A surface Mo atom (bonded to 10 Mo, and to 2 Si of the adsorbate; 0.2 Å above the adsorbate-free surface's top heavy atom) beside the adsorbed product of the step Si2H6 → SiH3* + SiH3* on bare (110)-oriented molybdenum surface (surface coverage 0.89 nm⁻²) was studied in RPBE ΔSCF on r²SCAN+rVV10 geometries (remark: its lab check passed, but had no case like this; the product may have lower forms), where its core-level Mo 3d5/2 binding energy (from the Fermi level, calibrated to one measured line) equals 227.71 eV and its core-level Mo 3d5/2 binding-energy shift (relative to the substrate's own line) equals -0.19 eV.